With r2SCAN+rVV10, we obtain for a gain peak (mostly the C-H stretch of CH3 bonded to N) in the infrared difference spectrum (after less before, reacting groups only, field normal to the surface, 20 cm-1 line width) of the step N-H* + Hf(NMe2)4 → N-Hf(NMe2)3* + HNMe2 on a-Si$_3$N$_4$ surface (4.3 NH$_2$ nm⁻², 4.3 NH nm⁻²) (1.2 nm² cell) (remark: not checked against measurements; one small patch, and a learned potential made the glass; the product may have lower forms) an IR intensity gained per cell (single-line equivalent at equal height) of 22 km/mol.
With r2SCAN+rVV10, we obtain for a gain peak (mostly the umbrella of CH3 bonded to In) in the infrared difference spectrum (after less before, reacting groups only, field normal to the surface, 20 cm-1 line width) of the step O-H* + InMe3 → O-InMe2* + CH4 on hydroxylated ($\bar{1}$11) surface of monoclinic HfO$_2$ with 2.3 terminal OH/nm² and 2.3 bridging OH/nm² (1.3 nm² cell) (remark: not checked against measurements; noisy force constants; the product may have lower forms) an IR intensity gained per cell (single-line equivalent at equal height) of 1.2 km/mol.
Calculations on a gain peak (mostly the bend of OH bonded to three Al; the 2nd highest in wavenumber of 3 such) in the infrared difference spectrum (after less before, reacting groups only, field normal to the surface, 20 cm-1 line width) of the step O-H* + HfCl4 → O-HfCl3* + HCl on hydroxylated (1$\bar{1}$02) surface of α-Al$_2$O$_3$ at OH coverages of 4.1 nm⁻² (terminal) and 4.1 nm⁻² (bridging) (1.2 nm² cell) with r2SCAN+rVV10 (remark: not checked against measurements; the product may have lower forms) yield an IR intensity gained per cell (single-line equivalent at equal height) of 5.4 km/mol.
Calculations on a gain peak (mostly the O-H stretch of OH bonded to two Zr) in the infrared difference spectrum (after less before, reacting groups only, field normal to the surface, 20 cm-1 line width) of the step O-H* + MoO2Cl2 → O-MoO2Cl* + HCl on hydroxylated m-ZrO$_2$(001) with 7.5 bridging OH/nm² (1.1 nm² cell) with r2SCAN+rVV10 (remark: not checked against measurements; the product may have lower forms) yield an IR intensity gained per cell (single-line equivalent at equal height) of 25 km/mol.
With r2SCAN+rVV10, we obtain for a gain peak (mostly the symmetric Ge-H stretch of GeH3 bonded to Ge) in the infrared difference spectrum (after less before, reacting groups only, field normal to the surface, 20 cm-1 line width) of the step Ge2H6(g) → Ge2H5* + H* (at two bonded surface atoms (bare Si and bare Si)) on otherwise hydrogen-covered silicon (110) face (1.3 nm² cell) (remark: not checked against measurements; the product may have lower forms) an IR intensity gained per cell (single-line equivalent at equal height) of 62 km/mol.
With r2SCAN+rVV10, we obtain for a gain peak (mostly the antisymmetric deformation of CH3 bonded to N; the higher in wavenumber of 2 such) in the infrared difference spectrum (after less before, reacting groups only, field normal to the surface, 20 cm-1 line width) of the step C-H* + Hf(NMe2)4 → C-Hf(NMe2)3* + HNMe2 on diamond(111), with one H on each top C atom (0.9 nm² cell) (remark: not checked against measurements; the product may have lower forms) an IR intensity gained per cell (single-line equivalent at equal height) of 1.3 km/mol.
Calculations on a gain peak (mostly the C-C stretch of CH3 bonded to C; the higher in wavenumber of 2 such) in the infrared difference spectrum (after less before, reacting groups only, field normal to the surface, 20 cm-1 line width) of the step O-H* + Hf(NEtMe)4 → O-Hf(NEtMe)3* + HNEtMe on low-cristobalite SiO$_2$(101) (single-silanol coverage: 4.9 nm⁻²) (1.6 nm² cell) with r2SCAN+rVV10 (remark: not checked against measurements; the product may have lower forms) yield an IR intensity gained per cell (single-line equivalent at equal height) of 220 km/mol.
Calculations on a gain peak (mostly the O-H stretch of hydrogen-bonded OH bonded to two Zn) in the infrared difference spectrum (after less before, reacting groups only, field normal to the surface, 20 cm-1 line width) of the step O-SiH2(NEt2)* + H2O → O-SiH2(OH)* + HNEt2 (earlier: SiH2(NEt2)2 binds at O-H and loses NEt2 as HNEt2) on amorphous InGaZnO$_4$ with 6.9 OH/nm² (1.2 nm² cell) with r2SCAN+rVV10 (remark: not checked against measurements; one small patch, and a learned potential made the glass; the product may have lower forms) yield an IR intensity gained per cell (single-line equivalent at equal height) of 26 km/mol.
Calculations on a gain peak (mostly the C-O stretch of O bonded to C and two Mo; the highest in wavenumber of 3 such) in the infrared difference spectrum (after less before, reacting groups only, field normal to the surface, 20 cm-1 line width) of the step Ru(dmbd)(CO)3 → Ru(dmbd)(CO)2* + CO* (dmbd = 2,3-dimethylbutadiene) on bare Mo(110) surface (1.1 nm² cell) with r2SCAN+rVV10 (remark: not checked against measurements; the product may have lower forms) yield an IR intensity gained per cell (single-line equivalent at equal height) of 13 km/mol.